Simulation summary

r2SCAN+rVV10 gives the band of the bend of OH bonded to Si (mixed with the rock of CH3 bonded to N; antisymmetric N-C stretch of CH3 bonded to N; the highest in wavenumber of 3 such; one mode per cell) at the reacting site after the step O-H* + HfCp(NMe2)3 → O-Hf(C5H5)(NMe2)2* + HNMe2 on OH-terminated α-cristobalite SiO2(101) with 4.9 single Si-OH groups per nm² (cell covering 1.6 square nanometres) (remark: such values missed their lab check in r2SCAN+rVV10; the product may have lower forms) a harmonic frequency ω of 1186 cm-1.
PBEsol at r2SCAN's lattice predicts that C on O's site next to Si on Hf's site in HfO2 (Pca21) (charge +1, at a 4-fold site of O, C1 symmetry, local vibrational mode: the 3rd highest of 4) (remark: its lab check passed, but had no case like this) has a harmonic frequency ω of 826 cm-1.
DFT-r2SCAN predicts that a defect pair of B incorporated on the Ga sublattice and Al incorporated on the Ga sublattice (B_Ga–Al_Ga) in wurtzite GaN (#186) (charge +1, Cs symmetry, local vibrational mode: the 9th highest of 10 found about its light atoms, in a phonon gap) (remark: its lab check passed, but had no case like this; further local modes may be missing) has a harmonic frequency ω of 395 cm-1.
r2SCAN+rVV10 predicts that a loss peak (mostly the C-H stretch of CH3 bonded to N; the highest in wavenumber of 3 such) in the infrared difference spectrum (after less before, reacting groups only, field normal to the surface, 20 cm-1 line width) of the step NMe2* → NMe* + CH3* (earlier: NMe2 is adsorbed alone) on clean Ru(0001) (cell covering 1.0 square nanometres) (remark: such values missed their lab check in r2SCAN+rVV10; the product may have lower forms) has a harmonic frequency ω of 2983 cm-1.
rev-vdW-DF2 predicts that the band of the symmetric N-H stretch of weakly hydrogen-bonded NH2 bonded to Si (one mode per cell) at the reacting site after the step N-HfCl3* + N2H4 → N-HfCl2(NHNH2)* + HCl (earlier: HfCl4 binds at N-H and loses Cl as HCl) on β-Si3N4(0001) with NH2 and NH coverages of 6.0 and 6.0 nm⁻² (cell covering 1.5 square nanometres) (remark: such values missed their lab check in r2SCAN+rVV10; the product may have lower forms) has a harmonic frequency ω of 3412 cm-1.
rev-vdW-DF2 predicts that the band of the antisymmetric Co-C stretch of CH bonded to two C and Co (2 modes per cell) at the reacting site after the step CoCp(CO)2 → Co(C5H5)(CO)* + CO* on clean Ir(111) (cell covering 1.0 square nanometres) (remark: such values missed their lab check in r2SCAN+rVV10; the product may have lower forms) has an intensity-weighted band center in the harmonic approximation of 347 cm-1.
r2SCAN+rVV10 predicts that the band of the rock of CH3 bonded to N (the 3rd highest in wavenumber of 4 such; one mode per cell) at the reacting site after the step SiMe2(NMe2)2 → SiMe2(NMe2)* + NMe2* on bare α-Al2O3(0001) (1.4 nm² cell) (remark: such values missed their lab check in r2SCAN+rVV10; other bonds also changed, which the equation doesn't show; the product may have lower forms) has a harmonic frequency ω of 1195 cm-1 and a harmonic wavenumber after deuteration (H → D) of 981 cm-1.
HSE06 at r2SCAN's lattice gives a defect pair of Ga incorporated on the Si sublattice and a C-on-Si antisite (Ga_Si–C_Si) in 4H-SiC (4H polytype, charge -1, Cs symmetry, local vibrational mode: the 2nd highest of 4, mostly of atoms other than the defect's C, in a phonon gap) (remark: its lab check passed, but had no case like this) a harmonic frequency ω of 701 cm-1.
DFT-PBEsol predicts that the band of the Ga-O stretch of OH bonded to Ga (one mode per cell) at the reacting site after the step O-H* + SiMe3(NMe2) → O-SiMe3* + HNMe2 on a-InGaZnO4 (6.9 OH/nm²) (cell covering 1.2 square nanometres) (remark: such values missed their lab check in r2SCAN+rVV10; one small patch, and a learned potential made the glass; the product may have lower forms) has a harmonic frequency ω of 593 cm-1.
rev-vdW-DF2 gives the band of the up-and-down vibration of H bonded to three Rh (one mode per cell) at the reacting site before the step OMe* + H* → MeOH (earlier: MeOH dissociates at a bond to H) on clean Rh(111) (cell covering 1.0 square nanometres) (remark: such values missed their lab check in r2SCAN+rVV10) a harmonic frequency ω of 1132 cm-1.
DFT-PBEsol predicts that the band of the Ge-Si stretch of SiH bonded to two Cl and Ge (one mode per cell) at the reacting site after the step SiH2Cl2(g) → SiHCl2* + H* (at the two atoms of one dimer (bare Ge and bare Ge)) on clean Si(001)-2×1 (2.4 nm² cell) (remark: the product may have lower forms) has a harmonic frequency ω of 340 cm-1.
DFT-PBEsol gives the band of the symmetric Zn-F stretch of F bonded to two Zn (4 modes per cell) on fluorinated wurtzite ZnO(10-10), with 11.9 F per nm² (cell covering 1.3 square nanometres) (remark: such values missed their lab check in r2SCAN+rVV10) an intensity-weighted band center in the harmonic approximation of 428 cm-1.
rev-vdW-DF2 predicts that the band of the rock of SH2 bonded to Zn (mixed with the wag of SH2 bonded to Zn; the higher in wavenumber of 2 such; one mode per cell) at the reacting site before the step S-H* + HfCl4 → S-HfCl3* + HCl on sphalerite-type ZnS(110) with a 2:1 mix of molecular and dissociated (SH + H) H2S, totaling one molecule per surface Zn (cell covering 1.2 square nanometres) has a harmonic frequency ω of 658 cm-1.
DFT-PBEsol gives the band of the Ge-O stretch of OH bonded to Ge (3 modes per cell) at the reacting site before the step O-H* + MoO2Cl2 → O-MoO2Cl* + HCl on Ge(100)-(2×1):H,OH (one of each per dimer, OH at the same end of every dimer in a row) (cell covering 1.3 square nanometres) an intensity-weighted band center in the harmonic approximation of 638 cm-1.
r2SCAN+rVV10 predicts that the band of the rock of CH3 bonded to C (mixed with the symmetric N-C stretch of CH bonded to two C and N; the 5th highest in wavenumber of 8 such; one mode per cell) at the reacting site after the step SiH3(NiPr2) → SiH3* + NiPr2* on clean Mo(110) (cell covering 1.1 square nanometres) (remark: such values missed their lab check in r2SCAN+rVV10; the product may have lower forms) has a harmonic frequency ω of 655 cm-1 and a harmonic wavenumber after deuteration (H → D) of 545 cm-1.
HSE06 at r2SCAN's lattice gives Sr on La's site next to interstitial H in rhombohedral LaAlO3 (R-3c) (charge 0, C1 symmetry, local vibrational mode: the highest of 3, mainly a stretch of O-H) (remark: rough, as the stretch pulls hard on its neighbours) a harmonic frequency ω of 3382 cm-1.
PBEsol at r2SCAN's lattice gives a defect pair of Te incorporated on the As sublattice and Si incorporated on the Al sublattice (Te_As–Si_Al) in zinc-blende AlAs (#216) (charge 0, C3v symmetry, local vibrational mode: the highest of 3, 2-fold degenerate, in a phonon gap) (remark: its lab check passed, but had no case like this) a vibrational wavenumber in the harmonic approximation using a cell with 64 sites and a single k point of 320 cm-1.
DFT-r2SCAN gives Ga on Sn's site next to N on O's site in rutile SnO2 (P42/mnm) (charge +4, C1 symmetry, local vibrational mode: the 4th highest of 4 found about its light atoms, in a phonon gap) (remark: its lab check passed, but had no case like this) a harmonic frequency ω of 430 cm-1, a ν̃_harm (¹⁴N → ¹⁵N at the defect's N) of 427 cm-1 and a ¹⁸O-labelled mode wavenumber in the harmonic approximation (label replacing one ¹⁶O at 1.27 Å from the N of the defect) of 425 cm-1.
PBEsol at r2SCAN's lattice gives a defect pair of a P-on-In antisite and Cd incorporated on the In sublattice (P_In–Cd_In) in zinc-blende InP (charge +1, Cs symmetry, local vibrational mode: the 3rd highest of 9 found about its light atoms) (remark: further local modes may be missing) a vibrational wavenumber in the harmonic approximation using a cell with 64 sites and a single k point of 366 cm-1.